Simulation summary

- CrAl2 (Pnma, no. 62): r2SCAN distance between the nearest chromium and aluminum atoms 2.67 Å, closest Al–Al contact distance 2.71 Å
- RbAm(CO3)2 (C2/c): r2SCAN abs(m_spin) on Am (SOC) 5.35 μB, net spin moment μS from a spin-orbit calculation 5.85 μB per formula unit
- La2MgAs2 (P4/mbm, no. 127): r2SCAN+rVV10 C_abs/V of a small sphere in water (400–700 nm) 12 μm²/μm³, C_abs/V of a small sphere in water (700–1350 nm) 2.8 μm²/μm³
- Fr4ZnBi2 (C2221, no. 20): r2SCAN+rVV10 formation enthalpy -0.47 eV per atom
- T′-La2CuO4 (I4/mmm): HSE06 calculated band gap Eg 2.23 eV
- C16H18O4 (P-1, no. 2): r2SCAN+rVV10 average Bader charge of C 0.24 e, average Bader charge of H 0.04 e, average Bader charge of O -1.17 e
- LiNbO3 (Amm2, no. 38): r2SCAN with spin–orbit coupling VB spin splitting 0.00 meV, conduction band spin-splitting energy 0.00 meV
- Sc2CO (Pmmn, no. 59): r2SCAN scandium 3d occupation number per atom 1.6, occupied Sc 3d band center relative to the Fermi level -2.84 eV, carbon 2p occupation number per atom 3.5, occupied C 2p band center relative to the Fermi level -1.60 eV, oxygen 2p occupation number per atom 5.0, occupied O 2p band center relative to the Fermi level -5.11 eV
- ScCr2Al4 (I4/mmm, no. 139): r2SCAN mean atomic volume 16.1 A^3/atom
- kyawthuite (BiSbO4): r2SCAN B0 99 GPa
- CsMnRuCl6 (P312, no. 149): r2SCAN+U+rVV10 shifted to the HSE06 gap no(589 nm) 2.11, refractive index nc at 589 nm 1.80
- Ni (I4/mmm, no. 139): r2SCAN nickel 3d occupation number per atom 8.8, occupied Ni 3d band center relative to the Fermi level -2.21 eV
- Sc2W4Ga3C3 (C2/c, no. 15): r2SCAN plasma energy ħω_p 2.57 eV, RMS Fermi velocity 2.90 ×10⁵ m/s, resistivity–mean free path product (ρλ) 22.9 ×10⁻¹⁶ Ω m², lowest Drude plasma frequency 2.22 eV, highest plasma frequency ωp in any direction 2.91 eV, resistivity × MFP along the best axis 17.7 ×10⁻¹⁶ Ω m²
- orthorhombic Li3VF6: r2SCAN+U distance between the nearest lithium and fluorine atoms 1.86 Å, distance between the nearest vanadium and fluorine atoms 1.91 Å
- Ca2Pd2Cu (Immm, no. 71): r2SCAN G-modulus 29.3 GPa, elastic modulus (E) 77.6 GPa, Poisson ratio 0.32, density 5.77 g/cm^3, modulus of hydrostatic compression 71.9 GPa, elastic anisotropy (universal index) 0.72
- Y6O5F8 (P21/c, no. 14): r2SCAN conduction-band effective mass 2.40 m0
- Bi3PSe3 (P21/m, no. 11): r2SCAN+rVV10 shifted to the HSE06 gap index of refraction along b at a wavelength of 589 nm 5.34, index of refraction at 9° to the a-axis for a wavelength of 589 nm 5.66, index of refraction at 589 nm almost perpendicular to the ab-plane 5.04
- AgSnTeSe4 (Imma, no. 74): r2SCAN+rVV10 interband contribution to ε2 at 3 eV 21, interband contribution to ε2 at 5 eV 6.2
- Na2Si3O7 (P21/c, no. 14): r2SCAN electron effective mass at 9° from the a axis 0.51 m0, conduction-band effective mass normal to that direction 0.53 m0
- LaAuS2 (Pbcm): r2SCAN lanthanum 5d occupation number per atom 1.8, lanthanum 4f occupation number per atom 0.2, occupied La 4f band center relative to the valence band maximum -1.69 eV, gold 5d occupation number per atom 9.5, occupied Au 5d band center relative to the valence band maximum -3.68 eV, sulfur 3p occupation number per atom 4.7
- C8H6Br4 (P-1, no. 2): r2SCAN+rVV10 distance to the convex hull 167 meV per atom, E_coh per atom 4.52 eV per atom, density 2.74 g/cm^3
- Ca2Pd8As (Amm2, no. 38): r2SCAN maximum ρλ over the transport axes 35.0 ×10⁻¹⁶ Ω m²
- Ga4SnSb2Se (I-42m, no. 121): r2SCAN+rVV10 shifted to the HSE06 gap no(589 nm) 4.59, refractive index nc at 589 nm 4.46
- Sc2Zn6Si3 (P-62m, no. 189): r2SCAN scandium 3d density of states at the Fermi energy per eV per scandium atom 0.58, zinc 3d density of states at the Fermi energy per eV per zinc atom 0.007, silicon 3p density of states at the Fermi energy per eV per silicon atom 0.091
- CuSn4S8 (F-43m): r2SCAN C_abs/V of a small sphere in water (400–700 nm) 5.4 μm²/μm³, C_abs/V of a small sphere in water (700–1350 nm) 2.0 μm²/μm³
- CuHfSnS3 (Pmma, no. 51): r2SCAN+rVV10 copper 3d occupation number per atom 9.6, occupied Cu 3d band center relative to the Fermi level -3.53 eV, hafnium 5d occupation number per atom 2.8, tin 5s occupation number per atom 1.8, occupied Sn 5s band center relative to the Fermi level -6.64 eV, tin 5p occupation number per atom 1.9
- Ca2LaNi6Zn9 (P6/mmm, no. 191): r2SCAN B0 98 GPa
- Sc3Si2 (P4/mbm): r2SCAN optical reflectivity R at 450 nm 47 %, optical reflectivity R at 550 nm 50 %, optical reflectivity R at 633 nm 46 %, optical reflectivity R at 650 nm 46 %
- CaPbTeO6 (P312, no. 149): HSE06 calculated smallest valence-to-conduction band separation at the same k-point 3.54 eV, calculated E_gap with SO coupling 3.38 eV, calculated min. direct gap (incl. SOC) 3.55 eV
- Ba2Ag5Ga4 (Fmmm, no. 69): r2SCAN maximum ρλ over the transport axes 22.8 ×10⁻¹⁶ Ω m²
- CaCu4Ga (P-6m2): r2SCAN Re(ε) at 633 nm -11, imaginary relative permittivity (2nk) at 633 nm 7.2
- BaLaFeNbO6 (I-4): r2SCAN+U net magnetic moment μ 0.00 μ_B/atom